formula; symmetry; system; functional; remark; result
I-Cu2WS4; I-42m; S vacancy; r2SCAN+rVV10 with HSE06 band edges; -; "no. of unpaired electrons for defect charge +1 1; no. of unpaired electrons for defect charge 0 0.00; no. of unpaired electrons for defect charge -1 1"
SrCa2P2; P-3m1; lithium on the calcium site; r2SCAN+rVV10 with HSE06 band edges; -; "no. of unpaired electrons for defect charge +3 0.00; no. of unpaired electrons for defect charge 0 1; no. of unpaired electrons for defect charge -1 0.00"
Ca4P6O19; P-1; vacancy on the calcium sublattice, 2i position, fractional coordinates 0.19, 0.01, 0.63; r2SCAN with HSE06 band edges; further charges may be stable; "no. of unpaired electrons for defect charge 0 0.00; no. of unpaired electrons for defect charge -1 1; no. of unpaired electrons for defect charge -2 0.00"
TlHCO2; Pnna; sulfur on the oxygen site; r2SCAN with HSE06 band edges; further charges may be stable; "no. of unpaired electrons for defect charge +1 1; no. of unpaired electrons for defect charge 0 0.00"
alpha-Ga4GeO8; C2/m; Al on Ge's site; r2SCAN with HSE06 band edges; -; "no. of unpaired electrons for defect charge +1 0.00; no. of unpaired electrons for defect charge 0 1; no. of unpaired electrons for defect charge -1 0.00"
Bi6ZnO7(PO4)2; C2; interstitial Zn; r2SCAN with HSE06 band edges; -; "no. of unpaired electrons for defect charge +2 0.00; no. of unpaired electrons for defect charge +1 1; no. of unpaired electrons for defect charge 0 0.00"
Ba2SrWO6; R-3; tungsten-on-strontium antisite defect; r2SCAN with HSE06 band edges; further charges may be stable; "no. of unpaired electrons for defect charge +5 1; no. of unpaired electrons for defect charge +4 0.00; no. of unpaired electrons for defect charge +3 1"
wurtzite-stannite Cu2ZnGeS4; Pmn21; N on S's site, site 2a at 0 0.68 0.36; r2SCAN with HSE06 band edges; further charges may be stable; "no. of unpaired electrons for defect charge 0 1; no. of unpaired electrons for defect charge -1 0.00"
Te2O5; P21; nitrogen on the oxygen site, position 2a, x/a = 0.03, y/b = 0.65, z/c = 0.1; r2SCAN with HSE06 band edges; -; "no. of unpaired electrons for defect charge +3 0.00; no. of unpaired electrons for defect charge +2 1; no. of unpaired electrons for defect charge +1 0.00; no. of unpaired electrons for defect charge 0 1; no. of unpaired electrons for defect charge -1 0.00"
MgSiAsP; I212121; iron on the magnesium site; r2SCAN with HSE06 band edges; -; "no. of unpaired electrons for defect charge +1 5; no. of unpaired electrons for defect charge 0 4; no. of unpaired electrons for defect charge -1 3"
SrThBr6; Pmma; La on Sr's site; r2SCAN+rVV10 with HSE06 band edges; "further charges may be stable; Its formation energy is below zero at every Fermi level, so either the crystal takes up this defect in bulk, or a competing phase that would limit it isn't listed"; "no. of unpaired electrons for defect charge +1 0.00; no. of unpaired electrons for defect charge 0 1"
GaAs; -; phosphorus on the gallium site; r2SCAN with HSE06 band edges; -; "no. of unpaired electrons for defect charge +2 0.00; no. of unpaired electrons for defect charge +1 1; no. of unpaired electrons for defect charge 0 0.00"
cubic diamond (C); -; nitrogen interstitial; r2SCAN with HSE06 band edges; -; "no. of unpaired electrons for defect charge +1 0.00; no. of unpaired electrons for defect charge 0 1; no. of unpaired electrons for defect charge -1 0.00"
TlNdS2; R-3m; S vacancy; r2SCAN+rVV10 with HSE06 band edges; -; "no. of unpaired electrons for defect charge +2 0.00; no. of unpaired electrons for defect charge +1 1; no. of unpaired electrons for defect charge 0 0.00"
InAlTe3; Cc; magnesium on the aluminum site; r2SCAN+rVV10 with HSE06 band edges; -; "no. of unpaired electrons for defect charge 0 1; no. of unpaired electrons for defect charge -1 0.00"
strontianite (SrCO3); -; copper interstitial; r2SCAN with HSE06 band edges; -; "no. of unpaired electrons for defect charge +2 1; no. of unpaired electrons for defect charge +1 0.00; no. of unpaired electrons for defect charge -1 0.00"
Na2BeB2O5; C2/c; interstitial O; r2SCAN with HSE06 band edges; -; "no. of unpaired electrons for defect charge +1 1; no. of unpaired electrons for defect charge 0 0.00; no. of unpaired electrons for defect charge -1 1; no. of unpaired electrons for defect charge -2 0.00"
K2GeF6; P-3m1; Al on Ge's site; r2SCAN with HSE06 band edges; further charges may be stable; "no. of unpaired electrons for defect charge 0 1; no. of unpaired electrons for defect charge -1 0.00"
rhombohedral Bi2Te3; -; tellurium self-interstitial; r2SCAN+rVV10 with HSE06 band edges; -; "no. of unpaired electrons for defect charge +4 0.00; no. of unpaired electrons for defect charge +2 0.00; no. of unpaired electrons for defect charge +1 1; no. of unpaired electrons for defect charge 0 0.00"
ZnWO4; P2/c; zinc-on-tungsten antisite defect; r2SCAN with HSE06 band edges; -; "no. of unpaired electrons for defect charge -3 1; no. of unpaired electrons for defect charge -4 0.00"
ScVO4; Cmcm; silicon on the vanadium site; r2SCAN with HSE06 band edges; further charges may be stable; "no. of unpaired electrons for defect charge 0 1; no. of unpaired electrons for defect charge -1 0.00"
Sr2MgBiSb; Cmc21; carbon on the bismuth site; r2SCAN+rVV10 with HSE06 band edges; further charges may be stable; "no. of unpaired electrons for defect charge 0 1; no. of unpaired electrons for defect charge -1 0.00"
Li4TaNb3O12; R3; Nb vacancy, site 3a at 0 0 0.86; r2SCAN with HSE06 band edges; further charges may be stable; "no. of unpaired electrons for defect charge +3 2; no. of unpaired electrons for defect charge +2 1; no. of unpaired electrons for defect charge 0 1; no. of unpaired electrons for defect charge -5 0.00"
Sr4SbAsO; I4mm; vacancy on the antimony sublattice; r2SCAN+rVV10 with HSE06 band edges; -; "no. of unpaired electrons for defect charge +2 1; no. of unpaired electrons for defect charge +1 0.00"